First-principles data

c-Ge (Fd-3m) at a substitutional P doping level of 8.1×10²⁰ cm⁻³ (atomic fraction 1.85%) (periodically repeated neutral dopants, lattice constants fixed at the undoped r2SCAN values, no SOC, L-point conduction band edge) was studied in LAK on r²SCAN geometries (remark: not checked against measurements), where its shift of the valence band maximum on doping, referenced to the host atomic cores equals -0.070 eV, its spectral weight P_Km(k) of the valence band edge state equals 98 %, its P share of the VB edge equals 1.2 %, its CBM shift upon doping, with host-core alignment equals -0.149 eV, its spectral weight retained by the conduction band edge equals 88 % and its projection of the CBM state onto P equals 6.5 %.
atomic H adsorbed on Al/Sc-terminated Al3Sc(111) precovered with 13.8 Al per nm² (1.16 nm² cell) was studied in rev-vdW-DF2, where its d(H_ads–Al_surf), shortest equals 1.89 angstrom.
a 0°-aligned WS2/WS2 bilayer (bottom layer AbA, top layer BcB) (biaxial strain ε = -1%, site order: bottom to top, uppercase = anion) was studied in optB86b-vdW (remark: not checked against measurements; sensitive to the choice of valence shells), where its perpendicular distance between facing atomic planes of neighbouring layers equals 3.084 angstrom.
A freestanding 0.72-nm-thick (100)-oriented thin film of Cu [Fm-3m, no. 225] (thickness: 4 atomic layers, adsorbate: Cl (ordered, top side only), coverage: 7.8 atoms/nm²) was studied in RPBE on rescaled r²SCAN geometries (remark: not checked against measurements), where its E_ads per Cl atom (vs. ½ Cl2, negative = exothermic, ZPE excluded) equals -1.65 eV.
Si substituting for Ti at the cation-centred (111) coherent twin boundary in TiN [Fm-3m, no. 225] was studied in RPBE on r²SCAN geometries (remark: not checked against measurements; the reference site may not be converged), where its segregation energy at the site closest to the fault plane (negative = bound) equals 1.553 eV and its segregation energy at the lowest-energy site near the fault (negative = bound) equals -0.162 eV.
Within r²SCAN, tetragonal (P42/nmc) HfO2 with Y on 12.5% of the cation sites and compensating vacancies on 3.12% of the O sites, with the dopants filling adjacent cation planes in turn, normal to the polar phase's a axis (no applied stress or strain, modeled with a Hf28Y4O62 cell) (remark: the same calculation in r2SCAN+rVV10 missed its lab check; the tetragonal cell is distorted, and is tetragonal only on average) is found to have an ε_r^S (static, mean) of 29.9, a lowest principal low-frequency permittivity at constant strain, electronic plus ionic of 22.0, a middle principal static relative permittivity at fixed strain of 29.8 and a highest principal static relative permittivity at constant strain of 37.9.
Within transition-state theory on rev-vdW-DF2//r²SCAN+rVV10, dicarbonyl(methylcyclopentadienyl)(nitrosyl)molybdenum adsorbed on a full inhibitor layer of (dimethylamino)trimethylsilane (bound by SiMe3(NMe2) + H* → SiC3H9* + C2H7N; 2.7 per nm²), less one molecule per cell, on amorphous Al2O3 with 7.2 OH per 100 Å² of surface (1.11 nm² of surface per supercell) (remark: not checked against measurements; one patch of a glass that a learned potential made; the slab has a lower form; with estimated vibrations) is found to have a lg(k_des/s⁻¹), molecular desorption, T = 150 °C of 12.2.
Within ωB97M-V//ωB97X-D3(BJ), the gas-phase dissociative ionization e⁻ + TaCl4(NEtMe) → TaCl4⁺ + NEtMe + 2 e⁻ (remark: not checked against measurements) is found to have an E_th (thermochemical, 0 K) of 10.42 eV.
the aqueous conversion of [In(C3H5O3)(H2O)4]²⁺ (octahedral, singlet, ligand bound by 1 alcohol OH and 1 carboxyl O, protonated at coordinated alcohol O) to [In(C3H5O3)(H2O)6]²⁺ (capped trigonal prismatic, singlet, ligand bound by 1 carboxyl O, protonated at alcohol O) (balanced by liquid water; ligand, in any protonation state: L-lactate) was studied in PBE0-D3(BJ)/SMD//B3LYP-D4 with no outer waters (remark: not checked against measurements), where its standard Gibbs free energy change at 25 °C equals 35.2 kJ mol⁻¹.
the reaction [Si(OH)4] + C6H6O2 ⇌ [Si(C6H5O2)(OH)3] + H2O in aqueous solution (ligand, in any protonation state: catecholate) was studied in r²SCAN-D4/SMD//B3LYP-D4 with no outer waters (remark: not checked against measurements, and ωB97M-V/SMD's mean absolute error on binding constants is 8.1 log units), where its log K_eq at 25 °C equals -3.5.
A phosphorus substitutional on carbon in 4H-SiC (most stable configuration of each charge state) was studied in HSE06 (remark: not checked against measurements), where its defect relaxation volume in charge state +1 at E_F = E_VBM equals 11.5 Å3, its Ω_rel for q = +1 with E_F at the conduction-band minimum equals 11.9 Å3, its dΔE_f/dε for (001) in-plane biaxial strain (positive in tension), q = +1, ε_F = 0 at the VBM equals -334 meV/% and its formation energy change per unit tensile strain under [100] uniaxial stress, q = +1, E_F at the valence band maximum equals -132 meV/%.
Zn/Hf co-doped zinc-blende AlN (16.7% Zn and 16.7% Hf, as fractions of cation sites) (cell and ions relaxed to zero stress, single Al32Zn8Hf8N48 SQS cell) was studied in GGA-PBEsol (remark: the same calculation in HSE06 missed its lab check), where its theoretical VBM–CBM gap (counting any defect levels) equals 1.94 eV.
the (010) surface of antipolar orthorhombic (Pbca) HfO2 (long axis a, bare, lowest termination found) was studied in r²SCAN+rVV10 (remark: not checked against measurements), where its surface energy equals 2.23 J/m².
An O atom (bonded to 4 In; 2.92 Å from the defect) at an O vacancy holding two H (charge 0; as two H on metals; the missing O was bonded to 3 In and 1 Zn; nearest metals In at 2.1 Å, In at 2.3 Å, Zn at 2.3 Å, In at 2.4 Å and Zn at 2.9 Å) in am-InGaZnO4 was studied in LAK on r²SCAN geometries (remark: such values missed their lab check; a learned potential made the glass; includes a lasting rearrangement of the glass), where its ¹⁷O C_Q equals 2.26 MHz.
the aqueous cleavage of the In-P bond of In(OH)2(H2O)-PH2 (a cluster model of InP) by water (4 further explicit waters, in pure water, hydrolysis) was studied in B3LYP-D4/C-PCM (remark: this method missed its lab check; rough, as its top isn't a saddle; the metal has fewer neighbors than in many solids, so may react far more easily than its film; the metal may hold too few waters; ωB97M-V's barriers on metals are below measured ones), where its increase in Gibbs energy at 25 °C across the pair of points setting the barrier in ωB97M-V equals 111.4 kJ mol⁻¹.
O on N's site in a stack of amorphous ZrO2 between TiN(001) electrodes with 5.2 more O per nm² (4.3 Å inside the electrode from interface 1, at a site bonded to 6 Ti, 8.6×10¹³ per cm²) was studied in LAK (remark: one site in one model), where its Bader charge on O equals -1.48 e.
Within r²SCAN, an interstitial O2 molecule in amorphous In-Ga-Zn oxide (In:Ga:Zn = 4:1:1) (at a site beside a void where it rests at charge 0 as a triplet O2 molecule, with O bonded to no metal, and O bonded to no metal) (remark: a learned potential made the glass; not checked against measurements, and a related check on crystals missed; one site in one model) is found to have a defect correlation energy U_eff of -0.17 eV.
gaseous Ba(NEt2)2 was studied in PBE0-D3(BJ), where its shortest centre–ligand Ba–N bond length equals 2.394 angstrom, its longest Ba–N distance from central atom to ligand equals 2.424 angstrom, its IAO atomic charge at the Ba centre equals 1.89 e and its Bader partial charge on the Ba centre equals 1.48 e.
Within HSE06, a bromine substitutional on oxygen in alpha-quartz SiO2 [P3_221, no. 154] (most stable configuration of each charge state) (remark: not checked against measurements) is found to have a defect relaxation volume in charge state +1 at E_F = E_VBM of 22.0 Å3, an Ω_rel for q = +1 with E_F at the conduction-band minimum of 38.9 Å3, a dΔE_f/dε for (001) in-plane biaxial strain (positive in tension), q = +1, ε_F = 0 at the VBM of -79 meV/%, a strain derivative of the defect formation energy for uniaxial stress along [100] (tensile strain positive), charge state +1, E_F at the VBM, minimum over defect orientations of -67 meV/% and a max. dE_f/dε over orientations (uniaxial stress ∥ [100], tensile ε > 0, q = +1, E_F = E_VBM) of -21 meV/%.
Zr9Ni11 [I4/m] (r2SCAN structure) was studied in LAK + Boltzmann transport with a constant relaxation time (remark: the same calculation in r2SCAN missed its lab check on Hall coefficients for a constant mean free path), where its ordinary Hall coefficient for B ∥ a and ω_cτ ≪ 1 at 295 K (R_H < 0 for electrons) equals 2.23 ×10⁻¹⁰ m³/C, its low-field ordinary Hall coeff. (295 K, B ∥ c, n-type negative) equals 9.21 ×10⁻¹⁰ m³/C and its direction-averaged ordinary low-field Hall coefficient R_H at 295 K (negative for electrons) equals 4.55 ×10⁻¹⁰ m³/C.
the intermediate in the aqueous cleavage of the Si-H bond of Si(OH)-H on an edge of a ten-atom cage cut from silicon and capped with H, as on a (100) face (a cluster model of silicon) by F⁻ (3 further explicit waters, etchant at 1 mol/L, associative path; at this point: adduct) was studied in B3LYP-D4/C-PCM, where its length of the Si–H bond to the leaving group equals 1.497 angstrom, its new Si–F bond length equals 1.746 angstrom and its angle between the newly bound group and the leaving group at the reaction center equals 90 °.
gaseous TiCl2(OtBu) (name: (tert-butoxo)dichlorotitanium) was studied in binary-encounter-Bethe (BEB) theory on Hartree-Fock orbitals with an ωB97M-V threshold (remark: not checked against measurements; Hartree-Fock's electronic state may differ from DFT's), where its ionization rate constant K_iz for Maxwellian electrons at T_e = 2 eV equals 5e-16 m³/s, its ionization rate constant K_iz for Maxwellian electrons at T_e = 3 eV equals 3.9e-15 m³/s, its ionization rate constant K_iz for Maxwellian electrons at T_e = 5 eV equals 2.6e-14 m³/s and its ionization rate constant K_iz for Maxwellian electrons at T_e = 10 eV equals 1.4e-13 m³/s.
borosilicate glass B-O scission by HF (aqueous, cluster model B(OH)2-OSi(OH)3) (3 additional explicit water molecules, 1 M etchant, associative mechanism) was studied in ωB97M-V/SMD//B3LYP-D4 (remark: this method missed its lab check), where its ΔE‡_elec(gas) contribution to ΔG‡ (25 °C) equals -14.6 kJ mol⁻¹, its implicit-solvent correction to the activation free energy at 25 °C equals 3.2 kJ mol⁻¹, its ZPE contribution to ΔG‡ at 25 °C equals 6.1 kJ mol⁻¹, its thermal enthalpy term in the activation free energy at 25 °C equals -3.5 kJ mol⁻¹ and its −TΔ‡S (25 °C) equals 59.4 kJ mol⁻¹.
A Zn atom (neighbours O at 1.90, 1.90 and 1.92 Å; nearest metal Zn at 2.91 Å; 2.17 Å from the defect) at an O vacancy (charge +2; the missing O was bonded to 2 In and 2 Zn; nearest metals In at 1.8 Å, Zn at 2.2 Å, Zn at 2.5 Å, In at 2.9 Å and Zn at 3.2 Å) in amorphous In-Zn-O with In:Zn = 1:5 was studied in r²SCAN ΔSCF (remark: not checked against measurements; a learned potential made the glass; without the cell's charged background, about 0.2 eV higher per unit of positive charge), where its zinc 2p core-level binding energy minus its mean value in the film without defects equals 0.76 eV.
Within harmonic transition-state theory on RPBE//rev-vdW-DF2, the reaction CH3C(C)O* → CH2C(C)O* + H* on Mo(321) is found to have a log10 of the forward rate constant in s⁻¹ at 200 °C of 6.5, a log10 of the forward rate constant in s⁻¹ at 300 °C of 7.6, a log10 of the forward rate constant in s⁻¹ at 400 °C of 8.4 and a 300 °C reverse rate constant per site at unit coverages, log10(k/s⁻¹) of 7.4.
An ordered monolayer of the carboxylic acid C13H10O2 (R-COOH → RCOO* + H*, R = biphenyl-4-yl, H* on a surface anion) on pristine anatase TiO2(101) (Γ = 5.17 molecules nm⁻², 2/cell) was studied in rev-vdW-DF2 (remark: this kind of calculation missed its lab check; such changes were mostly too negative; protons moved, so the layer isn't quite the equation's product), where its ΔΦ (vacuum level shift, no band bending) equals -2.20 eV.
Within r²SCAN (VASP), phosphorus on an aluminum site at a coherent twin boundary (CTB) on (111) in Al [Fm-3m, no. 225] (remark: not checked against measurements; a lower structure may be missing) is found to have a segregation energy at the site closest to the fault plane (negative = bound) of -0.066 eV.
the reaction SiClCH3* → SiCH3* + Cl* on Si-terminated TaSi2(10-12) was studied in RPBE//rev-vdW-DF2, where its intrinsic activation energy of the surface step, from the adsorbed reactant equals 0.53 eV.
the MoSi2(110) surface step CH2NH2(a) → CH2NH(a) + H(a) (tetragonal phase, Mo/Si-terminated) was studied in harmonic transition-state theory on r²SCAN+rVV10//rev-vdW-DF2 (remark: the same calculation in rev-vdW-DF2 missed its lab check on barriers), where its log10 of the forward rate constant in s⁻¹ at 200 °C equals 3.6, its log10 of the forward rate constant in s⁻¹ at 300 °C equals 5.1, its log10 of the forward rate constant in s⁻¹ at 400 °C equals 6.2 and its 300 °C reverse rate constant per site at unit coverages, log10(k/s⁻¹) equals -0.8.
Hydrogen in an interstitial position in rhombohedral Sb2Te3 [R-3m, no. 166] (Δμ_i = 0 for all elements, relative to the elemental phases) was studied in r²SCAN+rVV10 with HSE06 band edges (remark: an unsure finite-size correction; a lower state may be missing; not checked against measurements), where its formation energy for E_F in the middle of the band gap equals 0.83 eV and its ground-state defect charge for E_F − E_V = E_g/2 equals -1 e.
An O atom (bonded to 2 In and 2 Zn; 2.57 Å from the defect) at an O vacancy holding one H (charge -1; as H on metal; the missing O was bonded to 1 In and 3 Zn; nearest metals Zn at 1.8 Å, Zn at 2.1 Å, In at 2.2 Å, Zn at 2.4 Å and Zn at 3.3 Å) in amorphous In-Zn oxide (In:Zn = 1:1) was studied in HSE06 on r²SCAN geometries (remark: such values missed their lab check; a learned potential made the glass; it may ionize in a larger cell; metals trap two of the electrons, and in HSE06 such forms are almost never as stable as charge +1), where its ¹⁷O C_Q equals 1.85 MHz.
polar orthorhombic (Pca21) Hf0.5Zr0.5O2 with Ga on 6.25% of the cation sites and compensating vacancies on 1.56% of the O sites ((111) film at +1% biaxial strain, one quasi-random Hf15Zr15Ga2O63 cell, single domain, axis 1 the long one and 3 along the polarization as counted from fluorite) was studied in LDA (remark: not checked against measurements), where its stress-form piezoelectric constant (e33) equals -1.24 C/m², its stress-form piezoelectric constant (e31) equals -1.19 C/m², its stress-form piezoelectric constant (e32) equals -1.46 C/m², its stress-form piezoelectric constant (e15) equals -0.18 C/m² and its stress-form piezoelectric constant (e24) equals 0.92 C/m².